Simulation summary

When the reaction SiBrCl* → SiBr* + Cl* on Si-terminated tetragonal MoSi2(112) is calculated with harmonic transition-state theory on rev-vdW-DF2 (remark: this method missed its lab check on barriers), the log10 of the forward rate constant in s⁻¹ (200 °C) is 9.6, the log10 of the forward rate constant in s⁻¹ (300 °C) is 10.1 and the log10 of the forward rate constant in s⁻¹ (400 °C) is 10.4. When the gas-phase reaction SeCl(OtBu) → SeCl + OtBu is calculated with a collision-limit estimate on PBE0-D3(BJ) (remark: not checked against measurements), the log10 of an upper bound on the high-pressure rate constant in s⁻¹ (200 °C) is -6.4, the log10 of an upper bound on the high-pressure rate constant in s⁻¹ (300 °C) is -2.1 and the log10 of an upper bound on the high-pressure rate constant in s⁻¹ (400 °C) is 1.0. When the reaction Ga(CH3)3* → Ga vacancy + Ga(CH3)3(g) at a top Ga atom (originally bonded to 5 F) on amorphous GaF3 (1.39 nm² cell) is calculated with HSE06-D3(BJ)//r2SCAN+rVV10 (remark: not checked against measurements; a state may be metastable; one site of one small amorphous model), the desorption energy of the etch product is 1.98 eV. We ran r²SCAN on silicon-site boron (B_{Si}) in hafnium orthosilicate (HfSiO4) [I4_1/amd] (ground-state configuration in each charge state) (remark: not checked against measurements) and found that its lowest principal value of the elastic dipole (positive if it expands the crystal) (charge -1, Fermi level at the valence band top) is -12.7 eV, its middle principal value of the elastic dipole (positive if it expands the crystal) (charge -1, Fermi level at the valence band top) is -8.1 eV and its highest principal value of the elastic dipole (positive if it expands the crystal) (charge -1, Fermi level at the valence band top) is -8.1 eV. We ran r2SCAN-D4//ωB97X-D3(BJ) on the gas-phase ion-pair formation e⁻ + SiCpCl → SiCp⁺ + Cl⁻ + e⁻ (remark: not checked against measurements) and found that its thermochemical threshold energy at 0 K is 6.00 eV. When a Ge dangling bond (backed by two Si and one Ge) with added H near the interface of SiO2 on relaxed Si0.75Ge0.25(001) (1.4 Å into the Si0.75Ge0.25 from interface 1) is calculated with HSE06 (remark: one site in one model; a lower structure may be missing; this method missed its lab check), the binding energy (positive if bound) relative to a free H atom (charge 0 before and after) is 3.03 eV, the binding energy (positive if bound) relative to a free H atom (Fermi level at the VBM of Si0.75Ge0.25) is 2.87 eV, the binding energy (positive if bound) relative to a free H atom (Fermi level at mid-gap of Si0.75Ge0.25) is 3.03 eV and the binding energy (positive if bound) relative to a free H atom (Fermi level at the CBM of Si0.75Ge0.25) is 2.82 eV. We ran CCSD(T)//ωB97X-D3(BJ) on the gas-phase dissociative ionization e⁻ + BClBr → BBr⁺ + Cl + 2 e⁻ (remark: not checked against measurements) and found that its thermochemical threshold energy at 0 K is 13.11 eV. We ran RPBE//rev-vdW-DF2 on HF on the (110) surface of molybdenum precovered with 10.7 fluorine atoms per nm² (1.12 nm² surface supercell) (remark: the same calculation in rev-vdW-DF2 missed its lab check on clean surfaces; an adsorbed state may be short-lived; the layer has a lower arrangement that the search missed) and found that its adsorption energy (negative if bound) is -0.09 eV and its change in adsorption energy from the clean surface (positive if weaker) is -0.04 eV. When an unsupported MgO(100) film (NaCl structure, Fm-3m, 6 cation layers) (unpassivated) is calculated with r2SCAN+rVV10 (remark: not checked against measurements), the surface stress along the cell's 2.96 Å edge (positive if tensile) is 3.50 N/m, the surface stress perpendicular to the cell's 2.96 Å edge (positive if tensile) is 3.50 N/m and the magnitude of the shear surface stress along the cell's 2.96 Å edge is 0.00 N/m. When the reaction SiF3* → SiF2* + F* on Ni/Si-terminated NiSi(010) (axes b < a < c) is calculated with rev-vdW-DF2, the F-Si distance in the transition state (breaking bond) is 2.21 Å, the magnitude of the transition state's imaginary frequency (rigid slab) is 75 cm-1, the net Bader charge on the adsorbate in the transition state is -0.58 e and the zero-point correction to the forward barrier is -0.04 eV. We ran scalar-relativistic r2SCAN on an isolated Y⁰–Tc⁰ atom pair (energetically most favorable electronic state identified) and found that its highest occupied orbital energy (1.3 Å apart) is -4.36 eV, its highest occupied orbital energy (1.4 Å apart) is -3.62 eV, its highest occupied orbital energy (1.5 Å apart) is -3.10 eV, its highest occupied orbital energy (1.6 Å apart) is -2.75 eV, its highest occupied orbital energy (1.8 Å apart) is -3.41 eV and its highest occupied orbital energy (2 Å apart) is -3.33 eV. We ran B3LYP-D4/C-PCM on the second intermediate in the aqueous cleavage of the Si-Si bond of Si(OH)2-Si on an edge of a ten-atom cage cut from silicon and capped with H, as on a (100) face (a cluster model of silicon) by F⁻ (3 further explicit waters, etchant at 1 mol/L, associative path; at this point: with the bond broken and a new group on the center) and found that its Si-Si distance (bond to the leaving group) is 4.295 Å, its Si-F distance (new bond) is 1.631 Å and its angle between the new bond and the bond to the leaving group is 121 degrees. We ran r²SCAN on an O vacancy holding one H in amorphous In-Ga-Zn oxide (In:Ga:Zn = 10:1:1) (charge -1, with H bonded to In at 1.84 Å, In at 2.24 Å, and 2.68 Å from the nearest O) (remark: a learned potential made the glass; this method's wavenumbers just missed their lab check) and found that its highest harmonic wavenumber of H is 1398 cm-1 and its Bader charge of H is -0.49 e. We ran HSE06 on ruthenium in an interstitial position (Ru_{i}) in rhombohedral antimony tritelluride [R-3m] (remark: an unsure finite-size correction; a lower state may be missing; spin-orbit coupling matters here, and is left out; less sure for a partly filled d or f shell; a charge may not be stable; this method missed its lab check) and found that its transition level above valence band (+1/-2) is 0.20 eV and its transition level below conduction band (+1/-2) is 0.23 eV. When gaseous GaMe (name: methylgallium) is calculated with PBE0-D3(BJ)//ωB97X-D3(BJ) (remark: not checked against measurements), the adiabatic ionization energy is 7.72 eV. When the aqueous half-reaction [Ce(NH3)(H2O)8]⁴⁺ + e⁻ ⇌ [Ce(NH3)(H2O)8]³⁺ is calculated with PBE0-D3(BJ)/SMD//B3LYP-D4 with 12 explicit outer waters (remark: the method's mean absolute error on like measurements is 0.19 V), the standard reduction potential vs SHE is 2.33 V. When vacant O site near the boundary between non-crystalline Al2O3 and non-crystalline SiO2 (1.2 Å into the amorphous Al2O3 from interface 1, total charge +2, reaction: H in the O vacancy + H on a nearby anion → the vacancy + H2) is calculated with r2SCAN + transition-state theory with a kT/h prefactor (remark: one path at one site in one model; an end point may not be fully relaxed; more than one step, with one saddle converged; the reactants have a lower arrangement; not checked against measurements), the log10 of the zero-point-corrected forward rate per second (at 125 °C) is 7.1 and the log10 of the zero-point-corrected forward rate per second (at 400 °C) is 9.7. We ran r2SCAN+rVV10 on a shorted capacitor of wurtzite AlN (0001) between Zr(0001) electrodes (8 cation planes thick, hcp Zr strained to fit the film, single domain) (remark: not checked against measurements) and found that its lower principal strain of the electrode to fit the film (positive if tensile) is -4.2 % and its higher principal strain of the electrode to fit the film (positive if tensile) is -4.2 %. When a surface Rh atom (bonded to 9 Rh, and to Sn of the adsorbate; level with the adsorbate-free surface's top heavy atom) beside reacted Sn(NMe2)4 (split into C6H18N3Sn (on Rh) and C2H6N (on Rh)) on uncovered (111) face of rhodium (at a coverage of 1.01/nm²) is calculated with r2SCAN+rVV10 (remark: other products may be lower), the shortest bond length Rh-Rh is 2.63 Å, the longest bond length Rh-Rh is 2.79 Å and the bond length Rh-Sn (to the adsorbate) is 2.50 Å. When Si-doped rutile TiO2 (1 Si replacing Ti in 8 formula units) ((101) epilayer on IrO2 with no strain relaxation, P-1 structure, axes of the rutile prototype) is calculated with PBEsol (remark: not checked against measurements), the lattice constant a is 4.608 Å, the lattice constant b is 4.472 Å, the lattice constant c is 2.918 Å, the volume per formula unit is 30.07 Å³ and the largest deviation of a cell angle from 90° is 0.3 degrees. When a Ga atom (bonded to 4 O; 2.90 Å from the defect) at interstitial H (charge +1; as a hydroxyl; nearest metals In at 2.5 Å, Zn at 2.7 Å, In at 2.8 Å, Ga at 2.9 Å and In at 3.1 Å) in amorphous In-Ga-Zn oxide (In:Ga:Zn = 2:1:2) is calculated with LAK on r2SCAN geometries (remark: such values missed their lab check; a learned potential made the glass), the quadrupole coupling C_Q of ⁷¹Ga is -15.0 MHz. When thiophene adsorbed on hydroxylated α-Al2O3(0001), with 15.3 bridging OH per nm² (molecularly adsorbed at 0.73 per nm²) is calculated with ωB97M-V//r2SCAN+rVV10 (remark: not checked against measurements), the adsorption energy (negative if bound) is -0.54 eV. We ran LC-ωPBE-D3(BJ)/SMD//B3LYP-D4 on the aqueous cleavage of the Sn-O bond of Sn(OH)3-OGa(OH)2(H2O) (a cluster model of an oxide of In, Ga, Zn or Sn, such as IGZO or ITO) by OH⁻ (3 additional explicit water molecules, 1 M etchant, hydrolysis) (remark: this method missed its lab check; includes the metal's uptake of water; the metal may hold too few waters; forms with a further bridge, which can be much lower, were left out) and found that its Gibbs energy of the reactant complex relative to the separated reactants (25 °C) is -110.1 kJ/mol, its Gibbs energy of the transition state relative to the separated reactants (Sn-O breaks, 25 °C) is -64.0 kJ/mol and its Gibbs energy of the product complex relative to the separated reactants (25 °C) is -92.6 kJ/mol. We ran rev-vdW-DF2 on ScI3 [R-3] (remark: not checked against measurements) and found that its formation energy (from solid Sc and I₂ gas) is -1.58 eV/atom. When gaseous Ru(PhEt)(C4H6) (name: (butadiene)(ethylbenzene)ruthenium) is calculated with ωB97M-V without VV10//ωB97X-D3(BJ), the dipole moment is 2.42 D. We ran vdW-DF2 on SiH(NMe2)3 adsorbed on bare Ru(0001) (molecularly adsorbed at 0.99 per nm²) (remark: at best metastable, as a reacted form is lower in r2SCAN+rVV10) and found that its shortest bond from adsorbate N to surface Ru is 2.53 Å. We ran r2SCAN-D4//ωB97X-D3(BJ) on the gas-phase reaction Mo(MeCp)(CO)(NO) + Si(OH)(NH2)3 → MoH(OSi(NH2)3)(MeCp)(CO)(NO) (second reactant: a molecular model of a silanol on nitride; surface modeled: silicon nitride) (remark: not checked against measurements) and found that its activation enthalpy at 298 K (from separated reactants, singlet path) is -46.0 kJ/mol. We ran RPBE//r2SCAN+rVV10 on the removal of one surface atom as InF3(g) on hydroxylated bixbyite In2O3(111) (3.4 bridging OH/nm²) after adsorption of 2.3 HF/nm² (surface unit cell of 1.78 nm²) (remark: not checked against measurements; a rebuilt layer, which a real surface needn't reach; an upper bound) and found that its removal energy (at the easiest site found, with any ligands taken from the surface) is 4.28 eV. When a freestanding 1.8 nm thick membrane with (110) surface orientation, made of cobalt monoaluminide (CoAl) [Pm-3m] (9 monolayers) is calculated with RPBE on rescaled PBEsol geometries (remark: this method missed its lab check on elements' work functions), the work function is 4.73 eV. We ran LAK on r2SCAN geometries on a Zn atom (with a share of the trapped electrons; neighbours O at 1.92 and 1.99 Å; nearest metal In at 2.63 Å; 1.77 Å from the defect) at an O vacancy holding one H (charge -1; as H on metal; the missing O was bonded to 1 In and 3 Zn; nearest metals Zn at 1.6 Å, Zn at 1.8 Å, In at 2.0 Å, Zn at 2.1 Å and Zn at 3.5 Å) in amorphous In-Ga-Zn-O (In:Ga:Zn = 1:1:4) (remark: such values missed their lab check; a learned potential made the glass; it may ionize in a larger cell; metals trap two of the electrons, and in HSE06 such forms are almost never as stable as charge +1) and found that its quadrupole coupling C_Q of ⁶⁷Zn is 44.6 MHz and its field-gradient asymmetry η is 0.43. When interstitial H in amorphous In-Ga-Zn oxide (In:Ga:Zn = 5:1:6) (charge -1, with H bonded to In at 1.86 Å, Zn at 1.87 Å, and 2.33 Å from the nearest O) is calculated with r²SCAN (remark: a learned potential made the glass; this method's wavenumbers just missed their lab check), the highest harmonic wavenumber of H is 1406 cm-1 and the Bader charge of H is -0.45 e. When bismuth on an antimony site at an antiphase domain boundary lying on (110) in gallium(III) antimonide (GaSb) [F-43m] (q = 0) is calculated with r2SCAN (VASP), the relaxation volume (far from the fault) is 5.3 Å³.